We ran PBEsol+D3(BJ) on cubic CaSO4 in F-43m (-1% uniaxial strain along [111]) and found that its average electron effective mass is 0.52 m₀.